First-principles data

Ca2Pd (10-10) (P-62m, no. 189), thickness t = 20.5 Å by PBEsol → work function 2.71 eV
H4CoO2Br2 (C2/m, no. 12), neutral Kr(i), periodic cell with 27 atoms by PBEsol → theoretical widest gap near the Fermi level 0.429 eV, theoretical gap between filled and empty levels 0.236 eV
LiNbO3-type ZnSnO3, Sc(Zn), 1 in every 8 substituted by r2SCAN → substitution energy -3.96 eV
Co2NiPt7Cu6 (P1) by r2SCAN → density of states within about 0.4 eV of the Fermi level 0.661 states/eV per atom, spin polarisation near the Fermi level -34.81 %, largest spin moment on one atom 2.136 μB, energy of mixing from CoNi4Cu3 and CoPt4Cu3 in the Cm structure -14.58 meV/atom
ZrSnSe4 (P2/m, no. 10), ultrathin sheet, number of layers: 2 by rev-vdW-DF2 → density of states within about 0.2 eV of the Fermi level 0.241 states/eV per atom
ilmenite NiTiO3 (R-3), Se substituting for Ti, 1 in 8 by r2SCAN (remark: not the ground state) → lattice constant a 5.029 Å, lattice constant c 13.90 Å, mean distance from the doped site to its 6 nearest neighbours 2.110 Å, change in volume per atom 1.443 %
zircon-type LuVO4 (100), thickness t = 10.5 Å by PBEsol → ionization potential 7.39 eV
V2MoO6 (001) (P42/mnm, no. 136), thickness t = 16.5 Å by r2SCAN (remark: doubtful) → largest spin moment on one atom 1.393 μB
La2FeAlO6 (C2/m, no. 12) by r2SCAN (remark: not the ground state) → largest spin moment on one atom 4.043 μB
CaAu2Si2 (100) (I4/mmm, no. 139), thickness t = 8.6 Å by r²SCAN+SOC (remark: doubtful: it includes the strain energy of another functional's geometry) → surface energy 0.97 J/m²
Sc2ZrN2 (11-20) (R-3m, no. 166), thickness t = 11.2 Å by HSEsol → theoretical band gap 0.00 eV
Pd2InSb (P-6m2), Ga substituting for Sb, 1 in 8 by rMS-RPBEl → density of states within about 0.4 eV of the Fermi level 0.448 states/eV per atom